compound; symmetry; system; theory; remark; result
MgSO4; Cmcm; at 2.5 GPa; r2SCAN50; -; theoretical E_gap 11.77 eV
Rb3K2AgBiSb; R3m; -; PBEsol; doubtful; harmonic mean of the directional hole effective masses 0.872 m_e
NiIn2; Fm-3m, No. 225; (001) biaxial strain, ε = +1%; HSE06; -; "density of electronic states g(E) within roughly 0.2 eV on either side of the Fermi level 0.353 states/eV per atom; average electron speed at the Fermi level 12.32 10⁵ m/s; strain energy 2.476 meV per atom; direction-averaged in-plane stress σip (positive for tension) 1.869 GPa"
ordered SnSe0.75Te0.25; R-3m, No. 166; (0001) biaxial strain, ε = +1.5%; PET-OMat-S (machine-learned potential); -; minimum optical phonon frequency ω_min at the Γ point (imaginary modes negative) -48.85 cm-1
MoPt; P-6m2, No. 187; in the MoRu lattice; PBEsol; -; ρ(300 K) 8.2 μΩ cm
Heusler TaCo2Al; -; (001)-plane biaxial strain: -2.25%, cell clamped out of plane; HSE06; -; theoretical E_gap 0.00 eV
GaB2As3; P3m1, No. 156; -; r2SCAN; -; minimum optical phonon frequency ω_min at the Γ point (imaginary modes negative) 78.60 cm-1
In2GaAsPSb; Cm, No. 8; [100]–[010] shear strain: +3.38%; optB86b-vdW; -; "strain energy 2.131 meV per atom; shear stress 0.724 GPa"
Ga3Al4N7; R3m, No. 160; -; PBEsol; -; cell volume per atom 10.9 Å³/atom
TiPd3Si8; Pm-3m, No. 221; -; SevenNet-0 (machine-learned potential); -; cell volume per atom 16.8 Å³/atom
MnWB4; Immm, No. 71; -; HSE06; doubtful; E_f -0.18 eV atom⁻¹
Ag2ZnPbTe4; I-4, No. 82; -; SevenNet-0 (machine-learned potential); -; "polycrystalline shear modulus in the Voigt-Reuss-Hill approximation 5.06 GPa; E_VRH 14.47 GPa; C11 38.13 GPa; C12 31.96 GPa; C13 31.94 GPa; C33 38.61 GPa"